According to HSE06 on r2SCAN+rVV10 geometries, HfO2 in the tetragonal P42/nmc phase with S at an anion-site fraction of 3.12% (Hf32O62S2 supercell, cell shape and volume relaxed to zero stress) (remark: the same calculation in r2SCAN+rVV10 missed its lab check; the tetragonal cell is distorted, and is tetragonal only on average) has a ΔE vs. Pca2_1 of 48.7 meV per formula unit.
At the DFT (PBEsol) level, Ga-P co-doped m-Hf0.5Zr0.5O2 (P21/c), 3.12 cat% Ga and 3.12 cat% P (zero stress, one Hf15Zr15GaPO64 special quasirandom structure (SQS)) (remark: not checked against measurements) shows a ΔE vs. Pca2_1 of -58.5 meV per formula unit.
According to HSE06 on r2SCAN+rVV10 geometries, monoclinic P21/c Hf0.75Zr0.25O2 with 3.12% cation-site Ca doping and 1.56% of O sites vacant for charge compensation (zero stress, one Hf23Zr8CaO63 special quasirandom structure (SQS)) (remark: not checked against measurements) has a ΔE vs. Pca2_1 of -61.4 meV per formula unit.
According to r2SCAN meta-GGA, the tetragonal polymorph of Hf0.5Zr0.5O2 (P42/nmc) with 12.5% of its cation sites taken by Al and 6.25% by Mo (zero stress, one Hf13Zr13Al4Mo2O64 special quasirandom structure (SQS)) (remark: the same calculation in r2SCAN+rVV10 missed its lab check; the tetragonal cell is distorted, and is tetragonal only on average) has a ΔE vs. Pca2_1 of -46.2 meV per formula unit.
At the HSE06 on r2SCAN+rVV10 geometries level, m-HfO2 (space group P21/c) with substitutional Gd at 12.5% and Si at 6.25% of cation sites plus charge-compensating vacancies at 3.12% of O sites (zero stress, one Hf26Gd4Si2O62 special quasirandom structure (SQS)) (remark: not checked against measurements; the polar phase is strongly distorted) shows a ΔE vs. Pca2_1 of -24.7 meV per formula unit.
At the HSE06 on r2SCAN+rVV10 geometries level, (La, H)-codoped Pbcn HfO2 with 3.12% of the cations replaced by La and 1.56% of the anions by H (zero stress, one Hf31LaO63H special quasirandom structure (SQS)) (remark: not checked against measurements) shows a ΔE vs. Pca2_1 of 0.5 meV per formula unit.
According to DFT (PBEsol), N,F-codoped tetragonal Hf0.5Zr0.5O2 (P42/nmc) with anion-site fractions of 1.56% N and 1.56% F (zero stress, one Hf16Zr16O62NF special quasirandom structure (SQS)) (remark: the same calculation in r2SCAN+rVV10 missed its lab check) has a ΔE vs. Pca2_1 of 52.8 meV per formula unit.
At the DFT (PBEsol) level, Hf0.5Zr0.5O2 in the orthorhombic Pbcn structure with 6.25% Ba and 12.5% Ta substitution on the cation sublattice (zero stress, one Hf13Zr13Ta4Ba2O64 special quasirandom structure (SQS)) (remark: not checked against measurements) shows a ΔE vs. Pca2_1 of 9.7 meV per formula unit.
According to HSE06 on r2SCAN+rVV10 geometries, antipolar orthorhombic (Pbca) ZrO2 with Se on 1.56% of the anion sites (Zr32O63Se supercell, cell shape and volume relaxed to zero stress) (remark: not checked against measurements) has a ΔE vs. Pca2_1 of -10.2 meV per formula unit.
At the r2SCAN meta-GGA level, S-doped monoclinic Hf0.5Zr0.5O2 (P21/c) with S on 1.56% of anion sites (zero stress, one Hf16Zr16O63S special quasirandom structure (SQS)) (remark: not checked against measurements) shows a ΔE vs. Pca2_1 of -56.2 meV per formula unit.
According to HSE06 on r2SCAN+rVV10 geometries, P21/c monoclinic Hf0.5Zr0.5O2 with cation-site Gd (12.5%) and anion-site F (6.25%) (zero stress, one Hf14Zr14Gd4O60F4 special quasirandom structure (SQS)) (remark: not checked against measurements) has a ΔE vs. Pca2_1 of -55.6 meV per formula unit.
According to DFT-LDA, antipolar orthorhombic (Pbca) HfO2 with Tb on 12.5% of the cation sites and compensating vacancies on 3.12% of the O sites (stress-free, one quasi-random Hf28Tb4O62 cell) (remark: not checked against measurements) has a ΔE vs. Pca2_1 of -2.5 meV per formula unit.
According to r2SCAN+rVV10, antipolar orthorhombic (Pbca) ZrO2 with Al on 12.5% of the cation sites and compensating vacancies on 3.12% of the O sites, with the dopants filling adjacent cation planes in turn, normal to the polar phase's a axis (Zr28Al4O62 supercell, cell shape and volume relaxed to zero stress) (remark: not checked against measurements; the polar phase is strongly distorted) has a ΔE vs. Pca2_1 of 11.7 meV per formula unit.
At the r2SCAN meta-GGA level, antipolar orthorhombic (Pbca) HfO2 with La on 12.5% of the cation sites, Si on 6.25% of the cation sites and compensating vacancies on 3.12% of the O sites (stress-free, one quasi-random Hf26La4Si2O62 cell) (remark: not checked against measurements) shows a ΔE vs. Pca2_1 of -3.1 meV per formula unit.
At the r2SCAN+rVV10 level, the tetragonal polymorph of HfO2 (P42/nmc) with 6.25% of its cation sites taken by Al and 3.12% by W (zero stress, one Hf29Al2WO64 special quasirandom structure (SQS)) (remark: this method missed its lab check; the tetragonal cell is distorted, and is tetragonal only on average) shows a ΔE vs. Pca2_1 of 19.3 meV per formula unit.
According to DFT-LDA, monoclinic P21/c Hf0.75Zr0.25O2 doped with 6.25% Ti on the cation sites (zero stress, one Hf23Zr7Ti2O64 special quasirandom structure (SQS)) (remark: not checked against measurements) has a ΔE vs. Pca2_1 of -51.6 meV per formula unit.